Computed values

* CaLa2ZrO6 (space group R3): GGA-PBEsol m_e* 1.04 m_0
* AgCuGa2S2Te2 (space group C2): GGA-PBEsol m_e* 0.06 m_0
* Ga3AlP2Sb2 (space group Cmm2): r²SCAN+rVV10 (remark: doubtful) m_e* 0.17 m_0
* CaAg2Se2 (space group P-3m1): revTPSS m_e* 0.11 m_0
* PbGe4S2Se3 (space group R3m): r2SCAN meta-GGA m_e* 0.27 m_0
* SrCaMgAsSb (space group Cmc21): GLLB-SC m_e* 0.34 m_0
* LuIrF6 (space group R-3): HSE06 hybrid DFT (remark: doubtful) m_e* 1.21 m_0
* CsRb2YI6 (space group R3): SOGGA (remark: doubtful) m_e* 3.17 m_0
* NaCa2TaO5 (space group Immm): HSE06 hybrid DFT m_e* 1.56 m_0
* half-Heusler ZrRhBi: mBJ m_e* 1.64 m_0
* CsCd2BO3Cl2 (space group R32): r2SCAN meta-GGA m_e* 0.54 m_0
* Sc2Al2GeO8 (space group C2/m): r²SCAN+D3(BJ) m_e* 0.65 m_0
* LaTeO3F (space group P-1): GGA-PBEsol m_e* 1.79 m_0
* Zr2Sn3S4Se6 (space group P3m1): HSE06+D3(BJ) m_e* 0.48 m_0
* strontium dithionate (space group R3): rVV10 (remark: doubtful) m_e* 1.99 m_0
* CsHSe (space group R3m): GGA-PBEsol m_e* 0.32 m_0